Computed values

IrSi₂ (Fm3̄m) by DFT-PBEsol => density of states within about 0.2 eV of the Fermi energy 0.333 states/eV per atom, mean carrier speed at the Fermi energy 7.878 10⁵ m/s, directionally averaged bare plasma frequency 6.372 eV, ρ × λ (directional average) 10.46 10⁻¹⁶ Ω m²
CaIrPtSi2 (I-4m2) by MS1 => density of states within about 0.2 eV of the Fermi energy 0.313 states/eV per atom
Y₂La₂ON₃ (Pm) by DFT-PBEsol => density of states within about 0.2 eV of the Fermi energy 0.184 states/eV per atom, Hill-averaged shear modulus G_H 90.64 GPa, Hill Young's modulus E_H 226.4 GPa, Hill-averaged Poisson ratio 0.249, polycrystalline P-wave velocity 6.332 km/s, polycrystalline transverse sound velocity 3.660 km/s
ScRh₂NiB (P4/mmm) by WC => density of states within about 0.2 eV of the Fermi energy 0.063 states/eV per atom
Cr₇Ge (Pm3̄), +1% (001) biaxial strain by r2SCAN+SOC => density of states within about 0.2 eV of the Fermi energy 0.771 states/eV per atom, elastic strain energy 3.915 meV atom⁻¹, mean in-plane stress σ_∥ (positive = tensile) 5.298 GPa
BaPtAu₄ (Cmmm), at 1 GPa by DFT-r2SCAN => density of states within about 0.2 eV of the Fermi energy 0.279 states/eV per atom
TiNbGa2As2 (P4mm) by DFT-PBEsol => density of states within about 0.2 eV of the Fermi energy 0.485 states/eV per atom, Hill-averaged shear modulus G_H 66.00 GPa, Hill Young's modulus E_H 169.4 GPa, elastic modulus C11 214.7 GPa, elastic modulus C12 113.2 GPa, elastic modulus C13 74.04 GPa
NbRuRhCu (Pmmm) by LDA (VWN) => density of states within about 0.2 eV of the Fermi energy 0.932 states/eV per atom, mean carrier speed at the Fermi energy 2.762 10⁵ m/s
La2PdTe (R-3m) by DFT-r2SCAN => density of states within about 0.2 eV of the Fermi energy 0.604 states/eV per atom, mean carrier speed at the Fermi energy 2.721 10⁵ m/s
PtRh₃ (Cmmm) by HISS => density of states within about 0.2 eV of the Fermi energy 0.959 states/eV per atom, mean carrier speed at the Fermi energy 5.374 10⁵ m/s
MnSeTe (P3m1) by mBEEF => density of states within about 0.2 eV of the Fermi energy 0.344 states/eV per atom, mean carrier speed at the Fermi energy 5.119 10⁵ m/s, spin polarization near E_F 68.29 %, maximum atom-resolved spin moment 3.612 μ_B
WAl₃ (P4/mmm) by DFT-r2SCAN (remark: doubtful) => density of states within about 0.2 eV of the Fermi energy 0.428 states/eV per atom, mean carrier speed at the Fermi energy 6.445 10⁵ m/s
A15 Mo₃Pt (Pm3̄n) by WC (remark: doubtful: the average over energy may be far from the value at the Fermi level itself, and can even change the other way) => density of states within about 0.2 eV of the Fermi energy 1.059 states/eV per atom
HfZrN₂ (R3̄m) by DFT-HSE06 => density of states within about 0.2 eV of the Fermi energy 0.282 states/eV per atom, mean carrier speed at the Fermi energy 9.122 10⁵ m/s
Mo6IrPt (P4/mmm) by DFT (LDA) => density of states within about 0.2 eV of the Fermi energy 0.901 states/eV per atom
ZrSSe (R-3m), on the lattice of PtSSe by HSE06+D3(BJ) => density of states within about 0.2 eV of the Fermi energy 0.091 states/eV per atom
Ga₄NSb₃ (Pmm2) by HSEsol => density of states within about 0.2 eV of the Fermi energy 0.062 states/eV per atom
Ca₂LaGaN (P4/mmm) by DFT-PBEsol => density of states within about 0.2 eV of the Fermi energy 0.969 states/eV per atom, Hill-averaged shear modulus G_H 38.67 GPa, Hill Young's modulus E_H 95.62 GPa, elastic modulus C11 103.8 GPa, elastic modulus C12 28.23 GPa, elastic modulus C13 39.90 GPa
γ-MoC (P6̄m2), +1% (101̄0) biaxial strain by MS2 => density of states within about 0.2 eV of the Fermi energy 0.202 states/eV per atom, mean carrier speed at the Fermi energy 5.560 10⁵ m/s, elastic strain energy 4.899 meV atom⁻¹, mean in-plane stress σ_∥ (positive = tensile) 7.849 GPa
W2Mo (Cmmm) by DFT-r2SCAN => density of states within about 0.2 eV of the Fermi energy 0.449 states/eV per atom, directionally averaged bare plasma frequency 7.176 eV, ρ × λ (directional average) 8.421 10⁻¹⁶ Ω m²
HfRuCoGa (F4̄3m) by revTPSS => density of states within about 0.2 eV of the Fermi energy 0.116 states/eV per atom
TiTa2CN2 (P3m1) by optB86b-vdW => density of states within about 0.2 eV of the Fermi energy 0.533 states/eV per atom, spin polarization near E_F 11.60 %, maximum atom-resolved spin moment 0.414 μ_B
Ag2MnPbTe4 (I-42m) by DFT-HSE06 => density of states within about 0.2 eV of the Fermi energy 0.060 states/eV per atom, spin polarization near E_F 21.89 %, maximum atom-resolved spin moment 4.633 μ_B
ZrTiNi2Cu2In2 (P-4m2), on the lattice of ZrTiPd2Cu2In2 by DFT-PBEsol => density of states within about 0.2 eV of the Fermi energy 0.539 states/eV per atom